Simulation summary

Compound	Symmetry	Functional	Remark	Direct absorption edge (α = 1 μm⁻¹) [eV]	Theoretical absorption onset relative to the band gap [eV]	Direct absorption edge (α = 10 μm⁻¹) [eV]	Optical absorption coefficient for vertical transitions at a wavelength of 589 nm [per μm]	Ideal solar cell efficiency for a 0.5 μm thick absorber with direct absorption only [%]
UAs2O6	No. 12	r²SCAN+rVV10 shifted to the HSE06 gap	-	3.57	0.50	3.77	0.00	1.0
KGeH3	No. 62	r²SCAN shifted to the HSE06 gap	-	3.79	0.05	3.92	0.00	0.3
SrNi2Fe(PO4)3	No. 74	r²SCAN+U shifted to the HSE06 gap	-	3.48	0.05	3.72	0.00	1.3
Cs3Tl3VBr8	R-3m	r²SCAN+U+rVV10 shifted to the HSE06 gap	-	4.53	1.23	5.14	0.00	0.5
KNa2PrCl6	No. 146	r²SCAN+rVV10 shifted to the HSE06 gap	4f levels left out	6.51	0.01	6.56	0.00	0.0
CsYVCl6	P312	r²SCAN+U+rVV10 shifted to the HSE06 gap	-	4.35	0.20	6.89	0.00	0.0
Sn3(PO4)2	No. 15	r²SCAN shifted to the HSE06 gap	-	4.29	0.90	4.86	0.00	0.0
C9H9FN2O	No. 2	r²SCAN+rVV10 shifted to the HSE06 gap	-	3.92	0.06	4.04	0.00	0.1
CsUO2(NO3)3	No. 167	r²SCAN shifted to the HSE06 gap	-	4.95	0.00	5.50	0.00	0.0
Na2MnGeCl6	R3	r²SCAN+U shifted to the HSE06 gap	-	4.40	0.14	4.60	0.00	0.0
PbMgIn2Br6	No. 146	r²SCAN shifted to the HSE06 gap + SOC	-	3.17	0.15	3.36	0.00	2.7
NaClF6	No. 12	r²SCAN+rVV10 shifted to the HSE06 gap	-	4.14	0.03	4.18	0.00	0.0
K4V(CN)6	No. 14	r²SCAN shifted to the HSE06 gap	-	3.24	0.31	4.99	0.00	0.7
Ba4NiRe2O12	No. 166	r²SCAN+U shifted to the HSE06 gap	-	3.53	0.14	3.65	0.00	1.2
SrBi2O3(TeO3)	No. 146	r²SCAN shifted to the HSE06 gap + SOC	-	3.30	0.18	3.30	0.00	2.1
SrV2SiO8	No. 147	r²SCAN shifted to the HSE06 gap	-	4.91	0.19	5.06	0.00	0.0
SrHfGe2O7	No. 5	r²SCAN shifted to the HSE06 gap	-	5.84	0.15	6.77	0.00	0.0
Cs2Li2TiS4	No. 132	r²SCAN+rVV10 shifted to the HSE06 gap	-	3.83	0.44	3.98	0.00	0.3
C8H8N2O3	No. 2	r²SCAN+rVV10 shifted to the HSE06 gap	-	4.13	0.20	4.16	0.00	0.0
C2H9Cl2NNiO4	No. 4	r²SCAN+U+rVV10 shifted to the HSE06 gap	-	5.55	0.36	6.01	0.00	0.0
AlSbO4	No. 109	r²SCAN shifted to the HSE06 gap	-	4.21	0.75	5.74	0.00	0.0
SmGdO2S	P3m1	r²SCAN shifted to the HSE06 gap	4f levels left out	4.60	0.57	5.08	0.00	0.0
C15H10N2O2S	No. 9	r²SCAN+rVV10 shifted to the HSE06 gap	-	4.26	0.47	4.73	0.00	0.1
Li2SnBr6	No. 148	r²SCAN+rVV10 shifted to the HSE06 gap	-	3.21	0.03	3.37	0.00	2.8